DFT results

the first intermediate in the aqueous cleavage of the Si-O bond of Si(OSiH3)2F-OSiH3 (a cluster model of SiO2) by water (helped by H3PO4) (3 further explicit waters, etchant at 1 mol/L, associative path; at this point: adduct) was studied in B3LYP-D4/C-PCM, where its length of the Si–O bond to the leaving group equals 1.665 Å.